{"formula": "Cr3Mn5As8", "sg": "C2/m", "xc": "r²SCAN", "net moment [μB/atom]": 1.7}
{"formula": "tetragonal barium copper fluoride (BaCu2F6)", "sg": "I422, no. 97", "xc": "HSE", "net moment [μB/atom]": 0.0}
{"formula": "monoclinic cesium lead bismuth arsenide (Cs2PbBiAs)", "sg": "C2/m, no. 12", "xc": "r²SCAN", "net moment [μB/atom]": 0.0}
{"formula": "monoclinic silver tin selenide (Ag2Sn2Se3)", "sg": "Cm, no. 8", "xc": "GGA-PBE", "net moment [μB/atom]": 0.0}
{"formula": "rhombohedral BaLaMnMoO6", "sg": "R3, no. 146", "xc": "r2SCAN+U", "net moment [μB/atom]": 0.0}
{"formula": "monoclinic (N3S4)(NO3)", "sg": "Cm, no. 8", "xc": "r2SCAN+D4", "net moment [μB/atom]": 0.0}
{"formula": "monoclinic sodium gadolinium iodide (Na3GdI6)", "sg": "C2, no. 5", "xc": "r2SCAN+rVV10", "remark": "the magnetic order is undecided", "net moment [μB/atom]": 0.7}
{"formula": "monoclinic zinc indium sulfide (ZnIn2S4)", "sg": "Pc, no. 7", "xc": "r2SCAN+rVV10", "net moment [μB/atom]": 0.0}
{"formula": "Cs2SnGeCl6", "sg": "Fm-3m", "xc": "r2SCAN+rVV10", "net moment [μB/atom]": 0.0}
{"formula": "orthorhombic scandium nickel silicide (Sc2NiSi2)", "sg": "Immm, no. 71", "xc": "GGA-PBE", "net moment [μB/atom]": 0.0}
{"formula": "hexagonal lithium scandium oxide (Li3ScO3)", "sg": "P6_3/mcm, no. 193", "xc": "r²SCAN", "net moment [μB/atom]": 0.0}
{"formula": "monoclinic sodium chromium bromide (NaCrBr3)", "sg": "C2/c, no. 15", "xc": "r2SCAN+rVV10", "net moment [μB/atom]": 0.0}
{"formula": "trigonal silver titanium vanadium selenide (AgTi2VSe6)", "sg": "P312, no. 149", "xc": "r2SCAN+rVV10", "remark": "the magnetic order is undecided", "net moment [μB/atom]": 0.0}
{"formula": "AgMgZnF7", "sg": "P1", "xc": "r²SCAN", "net moment [μB/atom]": 0.0}
{"formula": "beta-Mn2V2O7", "sg": "C2/m", "xc": "r²SCAN", "net moment [μB/atom]": 0.0}
{"formula": "TiMnPt2", "sg": "Fm-3m", "xc": "r²SCAN", "remark": "the magnetic order is undecided", "net moment [μB/atom]": 0.0}
{"formula": "CsCaAlF6", "sg": "F-43m", "xc": "GGA-PBE", "net moment [μB/atom]": 0.0}
{"formula": "tetragonal intermetallic Ti2Pt2In", "sg": "P4_2/mnm, no. 136", "xc": "r²SCAN", "net moment [μB/atom]": 0.0}
{"formula": "SrCu2O3", "sg": "Cmmm", "xc": "HSE", "net moment [μB/atom]": 0.0}
{"formula": "hexagonal cobalt tin germanide (Co3Sn2Ge)", "sg": "P6/mmm, no. 191", "xc": "r²SCAN", "net moment [μB/atom]": 0.0}
{"formula": "orthorhombic intermetallic Au4Zn", "sg": "Imma, no. 74", "xc": "r²SCAN", "net moment [μB/atom]": 0.0}
{"formula": "orthorhombic cesium thulium zinc telluride (CsTmZnTe3)", "sg": "Cmcm, no. 63", "xc": "r²SCAN", "remark": "4f moments left out", "net moment [μB/atom]": 0.0}
{"formula": "RbFeAlF7", "sg": "P4mm", "xc": "r²SCAN", "net moment [μB/atom]": 0.0}
{"formula": "tetragonal thallium gold chloride (TlAuCl2)", "sg": "I4/mcm, no. 140", "xc": "r2SCAN+rVV10", "net moment [μB/atom]": 0.0}
{"formula": "orthorhombic cesium cerium copper selenide (CsCeCuSe3)", "sg": "Cmcm, no. 63", "xc": "r²SCAN", "net moment [μB/atom]": 0.0}
{"formula": "chalcopyrite-type ZnGeP2", "xc": "r2SCAN+rVV10", "net moment [μB/atom]": 0.0}
{"formula": "orthorhombic palladium oxide (PdO2)", "sg": "Pnma, no. 62", "xc": "GGA-PBE", "net moment [μB/atom]": 0.0}
{"formula": "tetragonal intermetallic Sc2Pt2Al", "sg": "P4/mbm, no. 127", "xc": "r²SCAN", "net moment [μB/atom]": 0.0}
{"formula": "monoclinic cesium sodium titanium arsenide (Cs3Na2TiAs3)", "sg": "C2/m, no. 12", "xc": "GGA-PBE", "net moment [μB/atom]": 0.0}
{"formula": "rhombohedral aluminum vanadium oxide (AlVO3)", "sg": "R3c, no. 161", "xc": "r2SCAN+U", "net moment [μB/atom]": 0.4}
{"formula": "monoclinic sodium molybdenum fluoride (NaMoF4)", "sg": "C2/c, no. 15", "xc": "r²SCAN", "net moment [μB/atom]": 0.0}
{"formula": "monoclinic neodymium nickel ruthenium oxide (Nd2NiRuO6)", "sg": "P2_1/c, no. 14", "xc": "r2SCAN+U", "remark": "4f moments left out", "net moment [μB/atom]": 0.0}